DFT results

r2SCAN run on zinc silicate in P4_122 finished: total magnetic moment per atom = 0.00 μB/atom
r2SCAN run on Mn6Co3Sn7 in R-3m finished: total magnetic moment per atom = 0.01 μB/atom
r2SCAN run on ScTeI7 in P-1 finished: total magnetic moment per atom = 0.00 μB/atom
r2SCAN run on Ba4MgAgSi2 in I4/mcm finished: total magnetic moment per atom = 0.00 μB/atom
r2SCAN run on Sc2Rh3In in P-3m1 finished: total magnetic moment per atom = 0.00 μB/atom
r2SCAN+rVV10 run on CPN3 in R-3c finished: total magnetic moment per atom = 0.00 μB/atom
r2SCAN run on Ca2Cu2Te3 in P-1 finished: total magnetic moment per atom = 0.00 μB/atom
r2SCAN+U run on Mn3O2(SO4) in R3 finished: total magnetic moment per atom = 0.00 μB/atom
r2SCAN run on CaMgMo2N4 in P6_3/mmc finished: total magnetic moment per atom = 0.00 μB/atom
r2SCANh run on SrGa2O3Se in P-31c finished: total magnetic moment per atom = 0.00 μB/atom
r2SCAN+rVV10 run on Al8BC6N in P3m1 finished: total magnetic moment per atom = 0.00 μB/atom
r2SCAN+rVV10 run on Au2RuTe3 in Cm finished: total magnetic moment per atom = 0.00 μB/atom